Relaxed structures from a DFT study of interstitial H in amorphous In-Sn oxide (In:Sn = 9:1)

They can include metastable forms and reference structures, such as a clean host or a free molecule. Learned potentials proposed many of the starting structures, and made any amorphous part.

A periodic cell (HIn54O93Sn6, charge +1), relaxed in HSE06:
154
Lattice="12.5936 0 0 0 12.5936 0 0 0 12.5936" pbc="T T T"
In 4.927 8.947 0.009
O 8.18 4.461 0.165
In 7.331 12.002 0.158
O 5.167 2.453 0.318
O 0.098 7.177 0.305
O 6.375 7.291 0.326
In 9.92 2.979 0.391
O 1.712 3.236 0.441
O 9.275 11.374 0.608
O 11.251 1.325 0.661
In 10.581 6.529 0.752
O 3.279 7.862 0.913
In 8.028 8.407 0.937
In 2.486 11.947 0.98
In 0.446 4.796 1.144
In 12.466 9.137 1.055
O 10.327 8.722 1.616
O 1.081 0.76 1.692
In 3.902 5.79 1.761
O 1.603 10.149 1.771
O 5.008 9.83 2.032
O 8.885 6.632 2.082
O 11.691 11.047 2.137
O 6.521 12.377 2.074
O 7.232 2.655 2.151
In 5.381 1.651 2.282
In 7.803 4.815 2.293
O 9.716 3.632 2.363
O 1.903 5.579 2.375
O 7.852 9.839 2.426
O 3.581 0.503 2.513
In 2.157 2.454 2.545
O 11.733 5.897 2.488
Sn 9.733 10.63 2.456
O 0.057 3.112 2.583
In 11.724 1.046 2.721
O 3.949 3.592 2.67
In 3.212 9.069 2.703
O 5.864 5.592 2.921
O 12.581 8.38 3.334
Sn 6.237 10.78 3.305
O 3.938 7.251 3.378
O 9.733 12.487 3.357
In 10.427 7.635 3.489
In 8.57 2.278 3.683
In 0.385 10.452 3.725
In 11.266 4.244 3.772
In 0.958 6.568 3.9
Sn 5.77 7.281 4.157
O 0.199 0.033 4.302
O 9.969 9.566 4.276
O 2.466 10.361 4.274
H 0.945 0.766 4.369
O 5.558 2.088 4.416
O 10.669 2.272 4.409
In 5.153 4.112 4.426
O 7.721 4.188 4.421
O 2.014 1.725 4.534
In 3.203 12.462 4.515
O 5.64 9.216 4.56
O 7.717 7.276 4.688
O 10.506 6.053 4.782
O 5.175 11.904 4.755
O 0.372 4.747 5.049
O 7.547 10.896 4.985
In 9.319 11.898 5.343
O 2.054 7.454 5.442
O 8.444 1.347 5.601
In 8.688 5.562 5.665
O 5.197 6.229 5.736
In 8.311 8.996 5.774
O 3.654 4.062 5.937
O 0.043 10.226 5.877
In 6.36 1.084 5.954
In 1.619 3.157 6.032
In 2.097 9.452 6.24
Sn 10.368 2.154 6.442
In 5.655 10.461 6.399
O 2.245 12.137 6.373
O 10.167 4.143 6.496
In 0.135 12.351 6.474
O 10.701 0.137 6.605
In 3.137 6.106 6.58
O 12.412 2.12 6.855
In 11.962 5.271 6.885
O 9.598 7.687 6.896
O 9.592 10.406 6.885
In 11.279 9.026 7
O 3.897 9.85 7.129
O 12.328 7.248 7.266
O 6.793 8.875 7.285
O 6.295 12.198 7.324
O 1.592 4.918 7.433
O 7.693 5.724 7.478
O 6.106 2.417 7.628
In 5.927 6.98 7.645
O 2.434 2.255 7.78
In 4.226 3.219 7.984
O 3.902 7.183 8.241
O 1.569 9.14 8.245
In 2.588 0.223 8.298
O 10.002 1.969 8.435
O 5.232 5.015 8.415
O 0.462 12.465 8.585
In 8.895 7.111 8.742
O 11.98 4.322 8.82
In 9.797 11.203 8.803
In 7.119 4.201 8.888
In 12.004 1.679 9.03
O 11.494 9.901 9.025
In 6.342 0.649 9.116
In 3.528 9.198 9.118
In 0.554 7.523 9.154
O 4.287 0.812 9.352
In 1.424 4.142 9.396
O 8.215 12.355 9.48
O 8.926 9.36 9.621
O 6.937 7.387 9.701
O 2.671 11.248 9.738
O 10.998 6.965 9.768
O 5.17 10.429 9.794
O 7.409 2.421 9.95
O 8.757 5.295 9.904
O 3.423 3.805 9.98
In 6.923 9.48 10.06
In 0.637 10.736 10.09
Sn 9.153 1.396 10.245
O 1.637 6.078 10.223
O 10.699 0.031 10.298
In 4.298 5.818 10.267
O 0.7 2.43 10.402
In 10.742 4.837 10.356
O 4.016 7.901 10.848
In 10.546 8.701 10.789
O 1.074 8.786 10.788
O 10.323 2.854 10.928
O 6.106 4.683 10.88
Sn 4.157 12.061 10.925
O 6.036 0.107 11.277
In 7.467 6.133 11.512
O 0.53 12.037 11.803
In 2.079 7.325 11.907
O 2.982 0.868 11.987
In 6.893 2.936 12.027
In 3.515 3.14 11.97
O 9.213 7.453 11.976
O 11.516 9.967 11.963
O 8.421 1.396 12.216
In 0.79 1.475 12.242
O 6.935 9.878 12.166
O 3.573 5.317 12.331
In 11.068 11.981 12.339
O 3.779 10.787 12.393
O 11.278 4.758 12.46

A periodic cell (HIn54O93Sn6, charge +1), relaxed in r2SCAN:
154
Lattice="12.5936 0 0 0 12.5936 0 0 0 12.5936" pbc="T T T"
In 4.935 8.949 0.038
O 8.32 4.546 0.105
In 7.346 11.971 0.108
O 5.163 2.335 0.171
O 0.162 7.12 0.337
In 9.988 2.989 0.4
O 6.378 7.261 0.374
O 1.73 3.265 0.465
O 9.272 11.304 0.543
O 11.292 1.343 0.721
In 10.599 6.541 0.72
In 8.015 8.428 0.945
O 3.279 7.841 0.976
In 12.5 9.128 1.009
In 2.444 11.958 0.954
In 0.481 4.837 1.152
O 10.372 8.733 1.574
O 1.118 0.815 1.707
In 3.932 5.802 1.773
O 1.581 10.159 1.757
O 7.208 2.779 1.918
O 6.543 12.368 2.029
In 5.377 1.591 2.134
O 8.94 6.674 2.113
O 5.001 9.809 2.058
O 11.646 11.112 2.058
In 7.869 4.869 2.209
O 9.697 3.596 2.391
O 7.825 9.85 2.444
Sn 9.704 10.65 2.438
O 3.572 0.506 2.506
O 1.959 5.441 2.486
O 11.744 5.893 2.528
In 2.207 2.504 2.58
O 4.119 3.516 2.596
O 0.101 3.129 2.657
In 3.18 9.077 2.738
In 11.842 1.037 2.822
O 5.902 5.675 2.883
O 12.585 8.385 3.31
Sn 6.19 10.82 3.33
O 3.848 7.223 3.447
O 9.623 12.516 3.352
In 10.476 7.644 3.479
In 8.45 2.154 3.601
In 0.326 10.474 3.713
In 11.243 4.205 3.78
In 0.985 6.571 3.911
O 6.162 1.932 4.149
In 5.528 3.973 4.196
Sn 5.684 7.297 4.207
O 7.705 4.199 4.341
O 9.962 9.575 4.255
O 2.436 10.368 4.261
O 0.275 12.515 4.29
O 10.654 2.241 4.444
In 2.999 12.494 4.479
O 5.59 9.239 4.589
O 2.373 1.999 4.651
O 7.644 7.278 4.721
O 10.474 6.038 4.818
O 5.053 11.937 4.784
O 7.494 10.924 5.003
O 0.299 4.788 5.181
H 3.641 2.825 5.26
O 1.958 7.603 5.437
In 9.308 11.887 5.352
In 8.591 5.572 5.644
O 8.447 1.33 5.657
O 4.209 3.503 5.731
O 5.07 6.302 5.83
In 8.284 8.995 5.778
O 12.579 10.234 5.889
In 6.314 1.036 5.956
In 1.396 3.153 6.101
In 2.05 9.635 6.283
In 5.583 10.463 6.423
O 2.242 12.025 6.416
In 0.106 12.403 6.392
Sn 10.251 2.128 6.469
O 9.971 4.124 6.528
O 10.636 0.081 6.749
In 3.089 6.437 6.653
In 11.602 5.452 6.785
O 12.324 2.075 6.863
O 9.643 7.624 6.878
O 9.559 10.351 6.857
In 11.293 9.026 7.013
O 3.91 9.626 7.148
O 12.397 7.257 7.265
O 6.802 8.902 7.337
O 2.202 4.734 7.358
O 6.256 12.173 7.362
O 7.661 5.756 7.478
O 6.126 2.387 7.654
In 5.91 7.006 7.7
O 2.38 2.215 7.762
In 4.189 3.253 7.935
In 2.561 0.217 8.32
O 1.511 9.175 8.277
O 5.259 5.005 8.409
O 3.899 7.186 8.426
O 9.988 2.032 8.479
O 0.435 12.428 8.562
O 12.06 4.486 8.666
In 8.879 7.132 8.739
In 9.829 11.272 8.727
In 7.133 4.177 8.882
O 11.468 9.898 9.034
In 6.34 0.694 9.125
In 11.982 1.597 9.075
In 0.507 7.546 9.219
In 3.455 9.2 9.218
In 1.459 4.153 9.315
O 4.267 0.836 9.361
O 8.228 12.364 9.474
O 8.901 9.379 9.552
O 6.923 7.398 9.719
O 11.011 6.998 9.807
O 5.124 10.451 9.776
O 2.643 11.254 9.768
O 8.795 5.296 9.867
O 7.422 2.442 10.013
O 3.434 3.801 9.965
In 6.896 9.526 9.989
In 0.604 10.734 10.121
O 1.63 6.066 10.197
O 10.734 0.045 10.319
Sn 9.158 1.403 10.279
In 10.801 4.823 10.301
In 4.32 5.81 10.264
O 0.666 2.498 10.388
O 1.198 8.797 10.826
In 10.465 8.768 10.788
O 10.395 2.853 10.924
O 6.113 4.694 10.921
O 4.053 7.904 10.928
Sn 4.154 12.081 10.929
O 6.059 0.081 11.243
In 7.476 6.165 11.489
O 0.563 12.07 11.84
In 3.506 3.121 11.932
In 2.138 7.262 11.923
O 11.599 9.985 11.89
O 2.952 0.89 11.968
O 9.202 7.485 11.974
In 6.953 2.982 12.119
O 6.931 9.855 12.136
O 8.476 1.386 12.249
In 0.768 1.534 12.259
O 3.533 5.331 12.336
O 3.797 10.807 12.415
In 11.105 11.989 12.413
O 11.322 4.763 12.453

A periodic cell (HIn54O93Sn6, charge +1), relaxed in HSE06:
154
Lattice="12.5936 0 0 0 12.5936 0 0 0 12.5936" pbc="T T T"
In 4.935 8.945 0.039
O 8.296 4.534 0.116
In 7.343 11.972 0.115
O 5.184 2.328 0.165
In 9.984 2.983 0.4
O 0.142 7.17 0.36
O 6.4 7.282 0.358
O 1.733 3.246 0.459
O 9.268 11.352 0.582
O 11.291 1.343 0.73
In 10.627 6.549 0.733
O 3.272 7.846 0.958
In 8.035 8.422 0.953
In 12.465 9.167 1.018
In 2.477 11.952 0.973
In 0.48 4.792 1.179
O 10.349 8.733 1.599
O 1.125 0.798 1.684
O 1.581 10.159 1.749
In 3.918 5.823 1.769
O 7.209 2.776 1.958
O 4.987 9.827 2.05
O 6.524 12.356 2.018
In 5.388 1.58 2.133
O 8.956 6.655 2.109
O 11.643 11.074 2.085
In 7.879 4.864 2.213
O 9.705 3.594 2.386
O 7.825 9.855 2.433
O 3.573 0.497 2.515
O 1.954 5.469 2.473
O 11.76 5.872 2.538
Sn 9.701 10.648 2.456
In 2.217 2.457 2.584
O 4.112 3.477 2.582
O 0.12 3.112 2.673
In 3.181 9.082 2.719
In 11.855 1.029 2.812
O 5.892 5.665 2.888
O 12.572 8.374 3.339
Sn 6.192 10.81 3.322
O 3.871 7.245 3.422
O 9.633 12.492 3.376
In 10.473 7.639 3.488
In 8.455 2.184 3.624
In 0.33 10.462 3.721
In 11.251 4.2 3.783
In 0.979 6.568 3.911
O 6.15 1.918 4.167
In 5.529 3.946 4.154
Sn 5.686 7.283 4.218
O 7.703 4.202 4.342
O 9.932 9.544 4.262
O 2.426 10.347 4.258
O 0.259 12.503 4.277
O 10.649 2.255 4.442
In 3.021 12.474 4.488
O 5.627 9.224 4.567
O 2.386 1.987 4.653
O 7.637 7.259 4.739
O 10.47 6.033 4.818
O 5.054 11.904 4.753
O 7.497 10.928 4.998
O 0.306 4.775 5.191
H 3.653 2.856 5.25
In 9.294 11.903 5.364
O 1.964 7.558 5.451
In 8.594 5.565 5.649
O 8.455 1.352 5.662
O 4.211 3.545 5.703
O 5.06 6.334 5.846
In 8.28 8.999 5.77
O 12.585 10.222 5.898
In 6.331 1.061 5.975
In 1.414 3.134 6.107
In 2.045 9.597 6.275
In 5.59 10.462 6.396
O 2.232 12.024 6.398
In 0.111 12.393 6.374
Sn 10.279 2.136 6.466
O 9.994 4.127 6.525
O 10.656 0.106 6.707
In 3.101 6.418 6.673
In 11.621 5.446 6.781
O 12.342 2.083 6.868
O 9.62 7.657 6.894
O 9.556 10.377 6.864
In 11.274 9.043 7.018
O 3.901 9.676 7.127
O 12.353 7.268 7.271
O 6.792 8.9 7.303
O 6.202 12.189 7.345
O 2.215 4.715 7.38
O 7.665 5.744 7.483
O 2.43 2.184 7.731
O 6.091 2.391 7.662
In 5.928 7.01 7.696
In 4.177 3.286 7.92
In 2.583 0.191 8.297
O 1.545 9.118 8.271
O 5.249 5.016 8.425
O 3.93 7.197 8.414
O 10.034 2.046 8.475
O 0.456 12.418 8.541
O 12.078 4.554 8.689
In 8.889 7.123 8.74
In 9.802 11.259 8.749
In 7.114 4.202 8.904
O 11.466 9.916 9.03
In 6.323 0.698 9.12
In 11.999 1.555 9.063
In 0.493 7.535 9.208
In 3.485 9.196 9.179
In 1.454 4.169 9.346
O 4.262 0.787 9.373
O 8.232 12.431 9.403
O 8.9 9.418 9.594
O 6.957 7.407 9.713
O 10.988 7.01 9.803
O 5.131 10.413 9.793
O 2.645 11.23 9.756
O 8.797 5.303 9.874
O 7.412 2.458 9.997
O 3.423 3.804 9.985
In 6.902 9.51 10.033
In 0.608 10.735 10.107
O 1.633 6.087 10.21
O 10.703 0.06 10.307
Sn 9.154 1.435 10.251
In 10.797 4.829 10.307
In 4.31 5.815 10.284
O 0.642 2.497 10.374
O 1.091 8.793 10.825
In 10.477 8.767 10.79
O 10.359 2.883 10.934
O 6.123 4.721 10.919
O 4.023 7.905 10.927
Sn 4.155 12.053 10.924
O 6.065 0.038 11.228
In 7.496 6.17 11.497
O 0.515 12.083 11.787
In 2.101 7.317 11.917
O 11.536 10.005 11.921
O 2.963 0.862 11.978
In 3.525 3.137 11.959
O 9.222 7.482 11.99
In 6.956 2.989 12.102
O 8.467 1.401 12.22
In 0.803 1.511 12.236
O 6.935 9.857 12.154
O 3.565 5.316 12.352
O 3.79 10.794 12.407
In 11.076 12.014 12.389
O 11.335 4.773 12.463

A periodic cell (HIn54O93Sn6, charge +1), relaxed in r2SCAN:
154
Lattice="12.5936 0 0 0 12.5936 0 0 0 12.5936" pbc="T T T"
In 4.933 8.94 0.023
In 7.299 11.986 0.144
O 8.191 4.42 0.186
O 0.092 7.12 0.295
O 5.142 2.549 0.443
In 9.948 2.951 0.408
O 1.697 3.191 0.439
O 6.347 7.243 0.404
O 9.235 11.319 0.526
O 11.253 1.287 0.68
In 10.572 6.475 0.771
O 3.288 7.864 0.945
In 8.024 8.397 0.927
In 2.465 11.874 0.93
In 12.462 9.091 1.045
In 0.486 4.785 1.155
O 1.048 0.655 1.628
O 10.273 8.708 1.598
In 3.952 5.847 1.772
O 1.579 10.108 1.774
O 11.634 11.065 2.014
O 8.879 6.591 2.107
O 4.984 9.848 2.055
O 6.538 12.396 2.096
O 7.248 2.625 2.195
In 7.815 4.753 2.329
In 5.372 1.642 2.359
O 9.713 3.6 2.402
O 1.942 5.608 2.394
O 7.816 9.833 2.43
Sn 9.69 10.652 2.399
O 3.557 0.485 2.473
In 2.059 2.292 2.5
O 11.748 5.842 2.489
O 0.04 3.058 2.571
O 3.834 3.551 2.653
In 3.193 9.058 2.748
In 11.787 0.947 2.776
O 5.886 5.51 3.009
O 12.507 8.376 3.301
Sn 6.214 10.802 3.33
O 9.653 12.543 3.299
O 4.006 7.257 3.405
In 10.338 7.675 3.502
In 8.659 2.071 3.6
H 3.632 3.692 3.594
In 0.312 10.429 3.727
In 11.274 4.197 3.792
In 0.893 6.563 3.9
Sn 5.854 7.298 4.124
O 9.981 9.691 4.255
O 2.444 10.331 4.285
O 0.166 12.437 4.264
O 5.58 2.173 4.443
O 10.706 2.21 4.426
O 2.245 1.861 4.537
In 3.048 12.476 4.488
O 7.794 4.217 4.551
O 7.827 7.333 4.642
O 5.693 9.219 4.607
O 10.612 6.105 4.795
O 5.1 11.931 4.762
In 5.676 4.209 4.9
O 0.394 4.716 5.029
O 7.529 10.96 5.007
In 9.394 11.836 5.316
O 2.052 7.455 5.416
O 8.455 1.304 5.589
In 8.812 5.656 5.737
O 5.334 6.284 5.773
In 8.261 9.035 5.828
In 6.354 0.989 5.89
O 3.784 4.106 5.938
O 0.025 10.171 5.914
In 1.646 3.159 6.002
In 2.059 9.47 6.26
Sn 10.328 2.127 6.447
In 5.591 10.467 6.425
O 2.266 12.074 6.407
In 0.149 12.404 6.365
O 10.21 4.139 6.469
In 3.168 6.115 6.547
O 10.68 0.094 6.681
O 12.402 2.103 6.832
In 12.01 5.237 6.889
O 9.577 7.642 6.888
O 9.584 10.357 6.893
In 11.287 8.983 7.018
O 3.903 9.683 7.136
O 12.353 7.216 7.288
O 6.307 12.168 7.338
O 1.615 4.914 7.4
O 6.786 8.918 7.383
O 6.161 2.428 7.543
O 7.703 5.726 7.497
In 5.928 6.999 7.728
O 2.405 2.297 7.797
In 4.261 3.165 8.006
In 2.537 0.255 8.311
O 3.873 7.124 8.291
O 1.539 9.163 8.286
O 9.945 1.978 8.443
O 5.267 4.984 8.41
O 0.429 12.441 8.545
O 11.994 4.254 8.816
In 8.903 7.09 8.783
In 9.834 11.209 8.787
In 7.153 4.168 8.887
In 11.978 1.662 9.012
O 11.484 9.847 9.044
In 6.359 0.641 9.101
In 0.573 7.492 9.185
In 3.503 9.184 9.166
O 4.295 0.867 9.309
In 1.456 4.083 9.354
O 8.203 12.284 9.541
O 8.932 9.31 9.591
O 6.917 7.363 9.743
O 2.676 11.262 9.722
O 11.015 6.921 9.781
O 5.171 10.48 9.756
O 8.761 5.254 9.93
O 7.402 2.384 9.959
O 3.453 3.777 9.984
In 6.921 9.497 9.994
In 0.637 10.7 10.049
O 1.664 6.022 10.224
O 10.724 0.008 10.302
Sn 9.154 1.355 10.276
In 4.286 5.798 10.253
O 0.746 2.364 10.361
In 10.763 4.797 10.365
In 10.528 8.668 10.8
O 1.151 8.76 10.813
O 10.368 2.798 10.932
O 6.087 4.639 10.904
O 4.045 7.893 10.869
Sn 4.157 12.083 10.899
O 6.011 0.189 11.301
In 7.444 6.091 11.547
O 0.575 11.983 11.788
In 2.101 7.26 11.937
O 11.548 9.925 11.939
O 2.993 0.877 11.967
In 3.505 3.106 11.969
O 9.196 7.403 11.976
In 6.868 2.892 12.053
O 6.913 9.852 12.14
In 0.755 1.445 12.208
O 8.417 1.379 12.25
O 3.541 5.321 12.354
O 3.798 10.771 12.355
In 11.105 11.931 12.379
O 11.288 4.708 12.471

A periodic cell (HIn54O93Sn6, charge +1), relaxed in HSE06:
154
Lattice="12.5936 0 0 0 12.5936 0 0 0 12.5936" pbc="T T T"
In 4.93 8.924 0.022
O 8.199 4.417 0.209
In 7.289 12.005 0.156
O 0.038 7.211 0.32
O 5.186 2.449 0.405
In 9.958 2.94 0.408
O 1.711 3.134 0.435
O 6.385 7.282 0.37
O 9.217 11.393 0.594
O 11.252 1.275 0.69
In 10.608 6.467 0.795
O 3.267 7.846 0.91
In 8.058 8.418 0.92
In 2.533 11.848 0.972
In 12.391 9.147 1.092
In 0.491 4.688 1.182
O 1.066 0.609 1.589
O 10.209 8.741 1.656
In 3.93 5.833 1.775
O 1.572 10.097 1.772
O 4.936 9.888 2.034
O 8.903 6.571 2.1
O 11.612 11.062 2.089
O 6.515 12.392 2.092
O 7.258 2.624 2.241
In 5.388 1.643 2.367
O 9.73 3.576 2.396
In 7.844 4.744 2.351
O 1.929 5.601 2.372
O 7.79 9.844 2.432
Sn 9.661 10.671 2.438
O 3.565 0.471 2.483
In 2.06 2.234 2.498
O 11.786 5.786 2.482
O 0.055 3.008 2.591
O 3.832 3.496 2.629
In 3.184 9.045 2.733
In 11.802 0.9 2.753
O 5.904 5.51 3.007
O 12.462 8.371 3.322
Sn 6.19 10.799 3.317
O 9.638 12.544 3.344
O 4.044 7.264 3.354
In 10.273 7.691 3.525
In 8.684 2.061 3.609
H 3.671 3.57 3.581
In 0.319 10.417 3.75
In 11.282 4.181 3.796
In 0.858 6.552 3.868
Sn 5.871 7.294 4.119
O 0.202 12.437 4.247
O 9.932 9.686 4.288
O 2.437 10.309 4.281
O 10.704 2.225 4.439
O 2.281 1.875 4.534
O 5.565 2.199 4.451
In 3.059 12.469 4.493
O 7.801 4.237 4.563
O 7.835 7.344 4.643
O 5.676 9.212 4.569
O 5.103 11.935 4.73
O 10.581 6.093 4.755
In 5.688 4.231 4.88
O 0.394 4.714 5.041
O 7.507 10.949 5.021
O 2.053 7.43 5.37
In 9.343 11.864 5.356
O 8.441 1.328 5.604
In 8.818 5.655 5.75
O 5.356 6.275 5.752
In 8.271 9.044 5.834
In 6.343 1.05 5.91
O 3.801 4.128 5.946
O 0.04 10.165 5.927
In 1.665 3.15 6.009
In 2.063 9.421 6.242
In 0.153 12.409 6.342
Sn 10.358 2.148 6.448
In 5.609 10.485 6.389
O 2.249 12.135 6.379
O 10.233 4.155 6.485
In 3.171 6.118 6.52
O 10.703 0.13 6.62
O 12.421 2.125 6.845
In 12.037 5.229 6.9
O 9.574 7.664 6.906
O 9.582 10.385 6.918
In 11.28 9 7.025
O 3.867 9.846 7.105
O 12.338 7.219 7.271
O 6.767 8.915 7.331
O 6.234 12.218 7.322
O 1.646 4.91 7.42
O 7.702 5.724 7.506
O 6.126 2.474 7.567
In 5.941 7.002 7.719
O 2.444 2.29 7.79
In 4.245 3.238 8
O 3.899 7.207 8.166
In 2.578 0.239 8.278
O 1.577 9.106 8.275
O 9.998 1.992 8.44
O 5.238 5.04 8.485
O 0.461 12.437 8.516
O 12.026 4.329 8.842
In 8.915 7.094 8.793
In 9.799 11.179 8.831
In 7.131 4.205 8.918
In 12.005 1.618 8.998
O 11.483 9.869 9.033
In 6.34 0.664 9.1
In 0.585 7.456 9.146
In 3.555 9.177 9.087
O 4.287 0.818 9.334
In 1.46 4.096 9.387
O 8.202 12.346 9.469
O 8.949 9.318 9.649
O 6.947 7.372 9.738
O 2.686 11.234 9.692
O 11.002 6.919 9.755
O 5.182 10.408 9.775
O 7.392 2.404 9.947
O 8.77 5.264 9.934
O 3.445 3.768 10.019
In 0.653 10.708 9.99
In 6.942 9.474 10.057
Sn 9.145 1.387 10.243
O 10.684 0.02 10.284
O 1.674 6.044 10.262
O 0.71 2.376 10.362
In 10.765 4.799 10.373
In 4.296 5.775 10.36
O 3.988 7.867 10.847
In 10.611 8.647 10.797
O 0.951 8.755 10.788
O 10.325 2.826 10.94
O 6.132 4.66 10.927
Sn 4.159 12.03 10.883
O 6.017 0.106 11.268
In 7.498 6.101 11.566
O 0.495 11.974 11.703
In 2.016 7.371 11.923
O 3.001 0.816 11.97
In 3.534 3.065 11.998
O 9.243 7.398 11.996
O 11.413 9.944 12.031
In 6.895 2.918 12.052
In 0.808 1.382 12.172
O 8.408 1.387 12.217
O 6.918 9.863 12.166
O 3.769 10.725 12.328
In 11.052 11.96 12.341
O 3.638 5.228 12.399
O 11.319 4.71 12.473

A periodic cell (HIn54O93Sn6, charge -1), relaxed in r2SCAN:
154
Lattice="12.5936 0 0 0 12.5936 0 0 0 12.5936" pbc="T T T"
O 8.269 4.369 0.144
In 4.942 8.971 0.091
In 7.349 11.982 0.151
O 5.201 2.381 0.294
O 0.235 6.976 0.323
O 6.374 7.306 0.346
In 9.998 2.966 0.379
O 1.751 3.329 0.443
O 9.281 11.305 0.549
O 11.334 1.322 0.657
In 0.544 9.078 0.712
In 10.653 6.632 0.842
O 3.214 7.921 0.95
In 2.688 12.127 0.925
In 7.997 8.424 0.973
In 0.488 4.895 1.165
O 1.216 0.882 1.627
O 1.797 10.459 1.683
O 10.183 8.657 1.801
In 3.842 5.796 1.892
O 7.279 2.553 2.128
O 8.836 6.491 2.098
O 11.689 11.275 2.094
O 6.525 12.341 2.073
O 5.016 9.691 2.166
In 5.408 1.641 2.273
In 7.787 4.665 2.271
O 9.711 3.502 2.392
Sn 9.786 10.637 2.401
O 3.628 0.573 2.528
O 7.86 9.851 2.499
In 2.207 2.573 2.59
O 0.078 3.082 2.586
O 4.054 3.664 2.643
O 1.861 5.489 2.619
O 11.647 5.885 2.591
In 11.941 0.937 2.721
In 3.075 9.039 2.788
O 5.901 5.651 2.862
O 0.779 8.539 2.872
O 9.65 12.571 3.28
Sn 6.233 10.77 3.357
O 3.931 7.25 3.501
In 8.673 1.957 3.556
In 9.922 7.583 3.615
In 0.46 10.516 3.596
In 11.287 4.117 3.733
In 0.718 6.717 3.933
Sn 5.841 7.284 4.089
O 0.39 12.525 4.245
O 10.047 9.819 4.305
O 2.522 10.389 4.348
O 5.497 1.983 4.389
O 7.479 4.131 4.414
O 10.644 2.275 4.53
In 5.265 4.047 4.457
In 3.051 12.547 4.488
O 2.275 1.96 4.592
O 7.914 7.335 4.603
H 10.097 5.373 4.681
O 5.872 9.159 4.691
O 5.071 11.824 4.746
O 11.518 7.399 4.881
O 7.516 10.985 5.105
O 0.194 4.729 5.158
In 9.44 11.764 5.283
O 8.434 1.18 5.564
In 8.574 5.406 5.643
O 1.932 7.472 5.555
In 6.358 0.909 5.848
O 5.354 6.351 5.78
O 0.099 10.264 5.843
In 8.153 9.042 5.945
In 1.653 3.245 6.048
O 3.81 4.155 6.007
In 2.02 9.5 6.32
In 0.224 12.484 6.347
In 11.241 8.856 6.386
In 5.494 10.443 6.438
Sn 10.226 2.065 6.497
In 3.261 6.213 6.494
O 2.354 12.138 6.459
O 10.756 0.071 6.575
O 12.377 2.189 6.821
O 9.545 7.627 6.812
O 9.279 3.794 6.919
O 9.667 10.308 6.915
In 12.27 5.561 6.981
O 3.909 9.416 7.097
O 1.698 5.023 7.395
O 7.762 5.902 7.441
O 5.999 12.187 7.358
O 6.262 2.367 7.486
O 12.298 7.473 7.535
O 6.74 8.971 7.507
O 2.472 2.432 7.844
In 5.996 6.954 7.75
In 4.404 3.248 8.04
In 2.643 0.401 8.32
In 7.63 3.98 8.418
O 3.977 6.977 8.382
O 10.1 1.762 8.496
O 5.638 4.863 8.542
O 1.616 9.307 8.484
O 0.504 12.579 8.549
O 11.978 4.361 8.736
In 9.012 7.136 8.77
In 9.976 11.15 8.789
In 6.457 0.708 9.036
In 12.114 1.851 8.968
In 3.597 9.149 9.183
O 4.393 1.042 9.344
In 1.505 4.276 9.373
In 0.355 7.872 9.432
O 11.614 9.87 9.398
O 8.281 12.301 9.357
O 8.958 9.326 9.596
O 5.19 10.473 9.738
O 2.788 11.409 9.712
O 6.969 7.358 9.781
O 7.558 2.436 9.895
O 8.812 5.246 9.86
O 3.487 3.966 9.991
O 10.952 7.018 9.955
In 6.94 9.491 9.991
In 0.769 10.888 10.051
O 1.398 6.193 10.189
Sn 9.248 1.28 10.297
In 4.581 5.823 10.257
O 0.79 2.557 10.393
In 10.807 4.852 10.402
O 10.701 12.447 10.427
O 10.459 2.796 10.896
O 4.116 7.893 10.883
Sn 4.276 12.17 10.871
In 10.437 8.817 10.969
O 6.166 0.184 11.203
O 1.257 8.947 11.175
O 6.002 4.695 11.277
In 7.529 6.069 11.532
O 0.61 12.075 11.794
O 3.038 0.968 11.894
In 2.258 7.109 11.857
In 6.928 2.884 11.953
In 3.585 3.232 11.985
O 9.198 7.438 12.062
O 6.958 9.888 12.14
O 8.477 1.36 12.23
In 0.8 1.561 12.229
O 11.484 9.819 12.332
O 3.497 5.397 12.41
O 4.036 10.926 12.403
O 11.252 4.774 12.519
In 11.195 11.902 12.457
